DFT results

gas-phase dissociation GaMe2(NiPr2)⁺ → GaMe2 + NiPr2⁺ (rearranged) by ωB97M-V//ωB97X-D3(BJ) (remark: not checked against measurements) → reaction energy for dissociation at 0 K 0.93 eV
gas-phase dissociation CoCp(CO)(NCMe)⁻ (in loosely held pieces) → CoCp(NCMe)⁻ + CO, NCMe: acetonitrile by ωB97M-V//ωB97X-D3(BJ) (remark: not checked against measurements; the double hybrid and the other functionals disagree; the ion may have a lower form; spin-contaminated) → reaction energy for dissociation at 0 K 0.89 eV
the gas-phase dissociation AlMe2(iPr-amd)⁻ → AlMe(iPr-amd)⁻ + CH3, iPr-amd: N,N'-diisopropylacetamidinato by ωB97M-V//ωB97X-D3(BJ) (remark: not checked against measurements; the ion is at best metastable; a dipole-bound anion wouldn't show in this basis) → reaction energy for dissociation at 0 K 2.68 eV
gas-phase dissociation Cu(thd)2⁺ → Cu(thd) + thd⁺ (rearranged), thd: 2,2,6,6-tetramethyl-3,5-heptanedionato by ωB97M-V//ωB97X-D3(BJ) (remark: not checked against measurements; a ground state's spin is unsure) → reaction energy for dissociation at 0 K 1.70 eV
the gas-phase dissociation Pt(MeCp)HMe2⁻ (rearranged) → Pt(MeCp)HMe⁻ + CH3 by ωB97M-V//ωB97X-D3(BJ) (remark: not checked against measurements) → reaction energy for dissociation at 0 K 0.87 eV
gas-phase dissociation Mo(CO)5(NMe3)⁻ (in loosely held pieces) → Mo(CO)4(NMe3)⁻ + CO by ωB97M-V//ωB97X-D3(BJ) (remark: not checked against measurements) → reaction energy for dissociation at 0 K 1.09 eV
the gas-phase dissociation CoCp(py)⁻ → CoCp⁻ + pyridine, py: pyridine by ωB97M-V//ωB97X-D3(BJ) (remark: not checked against measurements; spin-contaminated; a structure keeps a stray imaginary mode) → reaction energy for dissociation at 0 K 1.35 eV
gas-phase dissociation Zr(SiMe3)(OMe)3⁺ → Zr(SiMe3)(OMe)2⁺ (rearranged) + OCH3 by ωB97M-V//ωB97X-D3(BJ) (remark: not checked against measurements) → reaction energy for dissociation at 0 K 3.59 eV
the gas-phase dissociation BMe2(NC4H8)⁺ → BMe2 + NC4H8⁺ (rearranged), ligand: pyrrolidino by ωB97M-V//ωB97X-D3(BJ) (remark: not checked against measurements) → reaction energy for dissociation at 0 K 2.38 eV
gas-phase dissociation Y(NEtMe)2(OH)⁻ → Y(NEtMe)(OH) + NEtMe⁻ by ωB97M-V//ωB97X-D3(BJ) (remark: not checked against measurements) → reaction energy for dissociation at 0 K 3.23 eV
the gas-phase dissociation Co(NH2)(cod)⁻ → Co(NH2)⁻ + cod, cod: 1,5-cyclooctadiene by ωB97M-V//ωB97X-D3(BJ) (remark: not checked against measurements; spin-contaminated) → reaction energy for dissociation at 0 K 1.40 eV
gas-phase dissociation Cu(nacnac)(PF3)⁺ → Cu(nacnac) + PF3⁺, nacnac: N,N'-dimethyl-2,4-pentanediiminato by ωB97M-V//ωB97X-D3(BJ) (remark: not checked against measurements) → reaction energy for dissociation at 0 K 5.92 eV
gas-phase dissociation Co(vtms)(CO)2(NO)⁺ → Co(CO)2(NO)⁺ + SiMe3(vinyl), vtms: vinyltrimethylsilane by ωB97M-V//ωB97X-D3(BJ) (remark: not checked against measurements; far from the other functionals; spin-contaminated) → reaction energy for dissociation at 0 K 1.47 eV
gas-phase dissociation Ti(CH2tBu)Cl3⁻ → TiCl3 + CH2tBu⁻ by ωB97M-V//ωB97X-D3(BJ) (remark: not checked against measurements) → reaction energy for dissociation at 0 K 4.40 eV
gas-phase dissociation Mo(CO)5(SMe2)⁻ (in loosely held pieces) → Mo(CO)4(SMe2)⁻ + CO by ωB97M-V//ωB97X-D3(BJ) (remark: not checked against measurements) → reaction energy for dissociation at 0 K 1.01 eV